Computed values

formula	space group	system	theory	remark	result
Si2Te3	R-3m	on the lattice of Ge2Te3	rev-vdW-DF2	-	density of states within about 0.2 eV of the Fermi level 0.508 states/eV per atom
SnGeSi₃	R3m	-	vdW-DF3-opt1	-	density of states within about 0.2 eV of the Fermi level 0.070 states/eV per atom
ZrNiCuAl	F-43m	ε_biax = +0.75% in the (001) plane	PBEsol	-	density of states within about 0.2 eV of the Fermi level 0.450 states/eV per atom; mean Fermi velocity 3.719 10⁵ m/s; energy relative to the unstrained cell 0.763 meV/atom; mean in-plane stress, positive in tension 1.242 GPa
ScPdCoIn	F-43m	-	rSCAN	-	density of states within about 0.2 eV of the Fermi level 0.346 states/eV per atom; mean Fermi velocity 5.713 10⁵ m/s; spin polarisation near the Fermi level 31.20 %; largest spin moment on one atom 1.481 μB
MnFe2Al	Fm-3m	on the lattice of MnFe2Ga	LAK	-	density of states within about 0.2 eV of the Fermi level 1.081 states/eV per atom; mean Fermi velocity 2.709 10⁵ m/s; spin polarisation near the Fermi level -69.19 %; largest spin moment on one atom 3.398 μB
Ag₂Cu₃Al₃	R32	lattice parameters set to Ag₂Zn₃Al₃ values	r2SCAN	-	density of states within about 0.2 eV of the Fermi level 0.308 states/eV per atom
WSeTe	C2/m	ε_biax = -1% in the (100) plane	r²SCAN+D3(BJ)	-	density of states within about 0.2 eV of the Fermi level 0.233 states/eV per atom; energy relative to the unstrained cell 3.152 meV/atom; mean in-plane stress, positive in tension -2.132 GPa
Pd₅Ag₃	Cmmm	uniaxially strained by +1.6% along [010]	rMS-RPBEl	-	density of states within about 0.2 eV of the Fermi level 0.797 states/eV per atom; energy relative to the unstrained cell 0.964 meV/atom; uniaxial stress, positive in tension 1.429 GPa
HfSi	P63/mmc	-	PBEsol	-	density of states within about 0.2 eV of the Fermi level 0.161 states/eV per atom; energy relative to the Pnma structure 766.0 meV/atom
RuPtO₄	Cmmm	+2.4% (001) biaxial strain, out-of-plane dimension fixed	PBEsol	-	density of states within about 0.2 eV of the Fermi level 0.672 states/eV per atom; energy relative to the unstrained cell 19.61 meV/atom; mean in-plane stress, positive in tension 11.61 GPa
Pd2AgSn	P4/mmm	on the lattice of Au2AgSn	SCAN	-	density of states within about 0.2 eV of the Fermi level 0.385 states/eV per atom
MgIn₃O	Pm-3m	-	r2SCAN	-	density of states within about 0.2 eV of the Fermi level 0.420 states/eV per atom
tungsten diarsenide	P6₄22	lattice parameters set to TaAs₂ values	v2-sregTM	doubtful	density of states within about 0.2 eV of the Fermi level 0.618 states/eV per atom
NiAs-type ScTe	P63/mmc	+2% biaxial strain in the (11-20) plane	OFR2	-	density of states within about 0.2 eV of the Fermi level 0.824 states/eV per atom; mean Fermi velocity 3.001 10⁵ m/s; energy relative to the unstrained cell 7.320 meV/atom; mean in-plane stress, positive in tension 2.420 GPa
MgTiCuZn	F-43m	ε_biax = +2% in the (110) plane	PBEsol	-	density of states within about 0.2 eV of the Fermi level 0.542 states/eV per atom; mean Fermi velocity 4.067 10⁵ m/s; energy relative to the unstrained cell 7.910 meV/atom; mean in-plane stress, positive in tension 4.058 GPa
Ba₂Rh	Fm-3m	lattice parameters set to Sr₂Rh values	r2SCAN	-	density of states within about 0.2 eV of the Fermi level 0.715 states/eV per atom; mean Fermi velocity 4.501 10⁵ m/s